formula & system & method & remark & result \\
\hline
cyclo[CCCH2CH2CCHCH2CH] adsorbed on Ir(100) & - & rev-vdW-DF2 & this method missed its lab check & E_form using CH4 gas and H2 gas as references 6.25 eV \\
OOH adsorbed on CH2CHCH2-precovered Ru(0001) with 2.9 CH2CHCH2 per nm² & periodic surface cell of 1.02 square nanometres & r2SCAN+rVV10//rev-vdW-DF2 & the same calculation in rev-vdW-DF2 missed its lab check on clean surfaces; an adsorbed state may be short-lived & E_form using H2O gas and H2 gas as references 3.03 eV \\
Si vacancy near the interface of a SiO2 layer on 4H-SiC(1-100) & 1.0 Å into the 4H-SiC from interface 1, at a site bonded to 3 C + 1 O, Fermi level at the VBM of 4H-SiC, against Si & HSE & one site in one model; the defect moves or rebonds away from this site; includes a wider rearrangement of the stack; not converged with the cell's size; not checked against measurements & formation energy for a defect charge of +3 3.22 eV \\
Cu(cyclo[CCHCHCHCH])(P(CH3)3) adsorbed on Al/Cu-terminated η2-CuAl(001) (axes b < c < a) & - & RPBE//rev-vdW-DF2 & the same calculation in rev-vdW-DF2 missed its lab check & formation energy taking Cu(s), CH4(g), PH3(g) and H2(g) as the reference states 7.93 eV \\